According to HSE06, La2GeI2 in P-3m1 has a calculated band gap of 0.68 eV.
According to HSEsol, KCdAs (potassium cadmium arsenide) in P63/mmc has a volume of 29.1 Å³ per atom.
According to r²SCAN+rVV10, alpha-GaGeTe has a bulk modulus of 32 GPa.
At the r²SCAN+rVV10 level, Na3CeCl7 (sodium cerium chloride) in P63mc (ISPIN = 1) shows a volume of 24.6 Å³ per atom.
According to r²SCAN+rVV10, MnGd2C2Br in Amm2 (remark: the magnetic order is undecided) has a largest atomic moment of 7.02 μB, a magnetisation of 0.00 T, a size of the spin polarisation at Fermi level of 0.0 % and a lead of parallel spins over the best other order of -34.4 meV per magnetic atom.
At the a test of r²SCAN+U's magnetic order (no splitting calculated) level, BaMoO3 (barium molybdenum oxide) in C2/c shows a mean altermagnetic splitting in HSE06 of 0.000 eV.
At the the learned potential PET-MAD, at its own relaxed structure and not DFT's level, Th2B3C15 in C2 shows a volume, as a learned potential alone relaxes it of 10.43 Å³ per atom, a formation energy, as a learned potential alone relaxes it of -0.089 eV per atom and an energy above rivals, as a learned potential alone relaxes it of 142 meV per atom.
According to r²SCAN, NbY2B4N in P63/mmc has a volume of 11.4 Å³ per atom.
At the r²SCAN level, Ni2CuTeO6 in P-1 shows a density of 6.41 g/cm³, an energy above competing phases of 20 meV/atom and a cohesive energy of 4.31 eV/atom.
According to r²SCAN+U, NiReF6 (nickel rhenium fluoride) in I4/m has a largest atomic moment of 1.76 μB, a magnetisation of 0.00 T and a lead of parallel spins over the best other order of -7 meV per magnetic atom.
According to r²SCAN, KRh6Ge4 (potassium rhodium germanide) in P-6m2 has a volume of 15.7 Å³ per atom.
At the r²SCAN level, LuP3O9 in Cc shows a density of 3.69 g/cm³, an energy above competing phases of 11 meV/atom and a cohesive energy of 5.79 eV/atom.
According to r²SCAN, UZr2TaN4 (uranium zirconium tantalum nitride) in P3m1 (remark: the magnetic order is undecided) has a largest atomic moment of 1.79 μB, a magnetisation of 0.00 T, a size of the spin polarisation at Fermi level of 0.0 % and a lead of parallel spins over the best other order of -1 meV per magnetic atom.
When TlYSe2 (monoclinic) is measured, the density is 6.34 g/cm³ (X-ray). According to HSEsol, TlYSe2 in R-3m has a calculated least direct gap of 2.46 eV, a density of 6.69 g/cm³ and an energy above competing phases of -46 meV/atom.
According to r²SCAN, the (001) surface of HfVSi in I4/mmm has a work function of 3.13 eV.
At the an independent-particle absorption spectrum (r²SCAN+rVV10, shifted to HSE06's gap) level, TlSbTe2 in R-3m (gap: HSE06, wavelength: 589, thickness: 500) shows a calculated height of the onset of absorption above the band gap of 0.46 eV, a spread of the onset of absorption between polarisations of 0.05 eV, an absorption coefficient at 589 nm of 137.37 per μm and a limiting solar efficiency of a film 500 nm thick of 5.1 %.
According to HSE06, TmBO3 in Ama2 (remark: 4f levels left out) has a calculated band gap of 6.42 eV.
According to r²SCAN, ZrZnGe (zirconium zinc germanide) in P4/nmm (ISPIN = 1) has a formation energy of -0.55 eV per atom.
At the r²SCAN level, Li2KH3S3 in Cm shows a volume of 18.6 Å³ per atom.
According to r²SCAN, TiGe2O6 in P42/mnm has a formation energy of -2.29 eV per atom.
At the PBE level, Sc2RhAuSb2 (scandium rhodium gold antimonide) in I-42d shows a calculated band gap of 0.46 eV.
According to PBE, LaAuIn2 intermetallic in Cmcm has a formation energy of -0.59 eV per atom.
According to HSE06, Cs3TaSnSb4 (cesium tantalum tin antimonide) in P21 has a calculated least direct gap of 1.08 eV.
According to r²SCAN, Li2TiO3 (lithium titanium oxide) in C2/c has an energy above competing phases of 6 meV/atom.